r2SCAN on r2SCAN+rVV10 geometries predicts that a C atom (in CH3AlCl; bonded to 3 H and Al) of the adsorbed product of the step O-H* + AlMe2Cl → O-AlMeCl* + CH4 on hydroxylated (-111) face of monoclinic-phase ZrO2 bearing 4.5 bridging OH groups per square nanometer (coverage = 0.75/nm2) (remark: the product may have lower forms) has a Bader charge of C (ground state) of -0.75 e, a Bader charge of C (with the core hole, counting its charge) of -1.39 e and an adsorbate's gain of Bader electrons with the core hole (which overstates the charge transfer) of 0.13. DFT-r2SCAN predicts that the bound C–vacancy pair, with the vacancy on the Ru site, in RuO2 [#136] (C at a site neighboring 3 O) (remark: run without spin, though r2SCAN would give the crystal moments) has a Bader charge of C of 2.31 e and a Bader volume of C of 2.9 Å³. r2SCAN on r2SCAN+rVV10 geometries predicts that a C atom (bonded to 3 H and N; C-N 1.44 Å) of intact adsorbed HfCp(NMe2)3 on bare (111) slab of bixbyite-phase In2O3 (coverage = 0.56/nm2) (remark: at best metastable, as a reacted form is lower) has a Bader charge of C (ground state) of 0.38 e, a Bader charge of C (with the core hole, counting its charge) of -0.75 e and an adsorbate's gain of Bader electrons with the core hole (which overstates the charge transfer) of 0.13. r2SCAN on r2SCAN+rVV10 geometries gives a C atom (bonded to H and 2 C, and to 2 W of the surface) of intact adsorbed tricarbonyl(1,3-cyclohexadiene)ruthenium on clean W(110) (coverage = 0.88/nm2) (remark: partly dissociated, with a bond stretched by over 18%) a Bader charge of C (ground state) of -0.33 e, a Bader charge of C (with the core hole, counting its charge) of -1.22 e and an adsorbate's gain of Bader electrons with the core hole (which overstates the charge transfer) of 0.83. DFT-r2SCAN gives beryllium substituting for silicon adjacent to fluorine substituting for carbon in 4H-SiC (4H, q = -1, sites: C (4 Si at 1.89 Å) and Si (4 C at 1.89–1.90 Å)) a Bader charge of C (mean over 2 atoms 2.1 Å from the defect's centre) of -2.76 e, a Bader charge of C (one atom 2.5 Å from the defect's centre) of -2.76 e, a Bader charge of Si (one atom 2.5 Å from the defect's centre) of 2.85 e, a Bader charge of Si (mean over 2 atoms 2.8 Å from the defect's centre, the lower in value of 2 sorts there) of 2.04 e, a Bader charge of Si (mean over 2 atoms 2.8 Å from the defect's centre, the higher in value of 2 sorts there) of 2.74 e and a Bader charge of Si (mean over 2 atoms 3.1 Å from the defect's centre) of 2.72 e. r2SCAN on r2SCAN+rVV10 geometries predicts that a surface C atom (bonded to 3 C, and to O of the adsorbate; 0.1 Å above the adsorbate-free surface's top heavy atom) beside reacted EtOH (split into C2H5O (on C) and H (on C)) on diamond(100)-2×1, clean, symmetric-dimer model (coverage = 0.99/nm2) (remark: other products may be lower) has a Bader charge of C (ground state) of 0.60 e and a Bader charge of C (with the core hole, counting its charge) of -0.42 e. r2SCAN on r2SCAN+rVV10 geometries predicts that a C atom (in C9H24HfN3; bonded to 3 H and C; one of 3 alike) of reacted Hf(NEtMe)4 (split into C9H24HfN3 (on Al and N) and C3H8N (on Al)) on clean (10-10)-oriented AlN surface (coverage = 0.59/nm2) (remark: other products may be lower) has a Bader charge of C (ground state) of -0.03 e, a Bader charge of C (with the core hole, counting its charge) of -1.14 e, an adsorbate's gain of Bader electrons with the core hole (which overstates the charge transfer) of 0.16 and a range of the initial-state C 1s shifts over the like atoms (highest less lowest) of 0.62 eV. r2SCAN on r2SCAN+rVV10 geometries predicts that a C atom (in a molecule with no bond to the surface; bonded to 3 C and Hf; one of 2 alike) of intact adsorbed Hf(MeCp)2Me(OMe) on NH2/NH-terminated β-Si3N4(0001) with 6.0 NH2 nm⁻² and 6.0 NH nm⁻² (coverage = 0.67/nm2) has a Bader charge of C (ground state) of -0.14 e, a Bader charge of C (with the core hole, counting its charge) of -1.26 e and an adsorbate's gain of Bader electrons with the core hole (which overstates the charge transfer) of 0.05. r2SCAN on r2SCAN+rVV10 geometries gives a C atom (bonded to 3 H and Si; one of 3 alike) of intact adsorbed SiMe3Cl on bare zinc-blende ZnS(110) (coverage 0.82 per nm²) a Bader charge of C (ground state) of -0.71 e, a Bader charge of C (with the core hole, counting its charge) of -1.40 e, an adsorbate's gain of Bader electrons with the core hole (which overstates the charge transfer) of 0.09 and a range of the initial-state C 1s shifts over the like atoms (highest less lowest) of 0.10 eV. r2SCAN on r2SCAN+rVV10 geometries predicts that a C atom (in a molecule with no bond to the surface; bonded to N and 3 C; one of 2 alike) of intact adsorbed Mo(NtBu)2(NMe2)2 on α-cristobalite SiO2(101) with 2.4 OSiMe3 and 2.4 OH per nm² (coverage 0.61 per nm²) (remark: one of several forms of this termination) has a Bader charge of C (ground state) of 0.47 e, a Bader charge of C (with the core hole, counting its charge) of -0.66 e and an adsorbate's gain of Bader electrons with the core hole (which overstates the charge transfer) of 0.05. r2SCAN on r2SCAN+rVV10 geometries gives a C atom (in C2H5OZn; bonded to 2 H, O and C) of the adsorbed product of the step O-ZnEt* + N2O → O-Zn(OEt)* + N2 (earlier: ZnEt2 binds at O-H and loses Et as C2H6) on hydroxylated w-ZnO(0001) with a bridging OH coverage of 5.6 nm⁻² (coverage = 0.92/nm2) (remark: the slab has an unscreened polarization field; the product may have lower forms) a Bader charge of C (ground state) of 0.63 e, a Bader charge of C (with the core hole, counting its charge) of -0.49 e and an adsorbate's gain of Bader electrons with the core hole (which overstates the charge transfer) of 0.16. r2SCAN on r2SCAN+rVV10 geometries predicts that a C atom (bonded to H and 2 C; one of 3 alike) of intact adsorbed MgCp2 on fluorinated monoclinic HfO2(-111) with a surface F density of 18.3 × 10¹⁴ cm⁻² (coverage = 0.76/nm2) (remark: the surface is metastable, as it has a lower form; partly dissociated, with a bond stretched by over 18%; a bond of the surface opens; less sure, as electrons probably drifted into a level that the hole pulls down) has a Bader charge of C (with the core hole, counting its charge) of -1.18 e and an adsorbate's gain of Bader electrons with the core hole (which overstates the charge transfer) of 0.18. r2SCAN on r2SCAN+rVV10 geometries predicts that a C atom (bonded to O and Co; C-O 1.14 Å, C-Co 1.78 Å; one of 3 alike) of intact adsorbed dicobalt hexacarbonyl tert-butylacetylene on clean α-Al2O3(0001) (coverage = 0.73/nm2) (remark: a bond of the surface opens) has a Bader charge of C (ground state) of 1.02 e. r2SCAN on r2SCAN+rVV10 geometries predicts that a C atom (bonded to 2 H and 2 C) of intact adsorbed Si(nPr)(OMe)3 on clean Mo(110) (coverage = 0.65/nm2) (remark: at best metastable, as a reacted form is lower) has a Bader charge of C (ground state) of 0.05 e. DFT-r2SCAN predicts that interstitial carbon in WSi2 [#139] (most stable position, C coordination: 3 Si + 2 W) has a Bader charge of C of -2.51 e and a Bader volume of C of 11.3 Å³. r2SCAN on r2SCAN+rVV10 geometries predicts that a C atom (in CO; bonded to O, and to O of the surface) of reacted Cr(CO)6 (split into C4CrO4 (on Ir), CO2 (with O from the slab, with no bond to the surface) and CO (on Ir)) on Ir(111) with a quarter monolayer of O adsorbed at fcc hollows in a (2×2) pattern (coverage = 0.98/nm2) (remark: other products may be lower) has a Bader charge of C (ground state) of 2.23 e, a Bader charge of C (with the core hole, counting its charge) of 0.94 e and an adsorbate's gain of Bader electrons with the core hole (which overstates the charge transfer) of 1.59.